Computed values

- NaTl2YCl6 [#148]: HSE calculated minimum vertical gap between the valence and conduction bands 5.16 eV
- K2WF7 [#4]: r2SCAN+U E_form -2.98 eV atom⁻¹
- CsTlAl2O4 [#26]: r²SCAN mean atomic volume 16.4 Å³ per atom
- Si2SeS3 [#22]: r2SCANh calculated minimum vertical gap between the valence and conduction bands 2.83 eV, ρ 2.38 g/cc
- Ca3Mn2O5 [C2/m]: HSE lowering of the HSE06 energy gap when all spins are set parallel 0.62 eV, HSE06 electronic gap with all magnetic moments aligned parallel 3.44 eV
- K4Ni3F12 [I41/amd]: r2SCAN+U mean atomic volume 13.6 Å³ per atom
- Sc2PtIn [#225]: r²SCAN mean atomic volume 19.8 Å³ per atom
- BaMg5Sb4 [I-4], no spin: r2SCAN+rVV10 mean atomic volume 29.9 Å³ per atom
- MgF2·4H2O [#14]: r2SCAN+D3 mean atomic volume 8.5 Å³ per atom
- TaIr3Ge4 [#6], spin polarisation off: r²SCAN mean atomic volume 16.1 Å³ per atom
- BaMg2Bi2 [#164]: r2SCANh calculated minimum vertical gap between the valence and conduction bands 1.43 eV, calculated band-gap energy (incl. SOC) 0.82 eV, ρ 5.87 g/cc, E_compound − E_competing phases -104 meV atom⁻¹ [experimental value: density = 5.95 g/cm³ (Al2CaSi2 type, X-ray density)]
- Ba2FeTiO6 [#47]: r2SCAN+U largest local moment 3.84 μB, volume magnetization μ_0M 0.37 T, Fermi-level spin polarization magnitude 92 %, ferromagnetic stabilization energy relative to the lowest competing magnetic order 21 meV per magnetic atom
- Ca3Y2Ni2 [#187]: r²SCAN E_form -0.17 eV atom⁻¹
- thallium tantalum selenide [#217]: HSEsol mean atomic volume 30.1 Å³ per atom
- LZC [#162]: r²SCAN mean atomic volume 21.8 Å³ per atom
- metaboric acid [#19], wavelength: 1064: at 1064 nm, r2SCAN carried to HSE06's gap by Miller's rule max. d_eff (phase-matched, λ = 1064 nm) 1.06 pm/V, d_eff²/n³ for phase-matched SHG at 1064 nm 0.273 pm²/V², d_powder(1064 nm) 0.91 pm/V, largest nonlinear optical coefficient d at 1064 nm with all waves polarised in the same direction 1.24 pm/V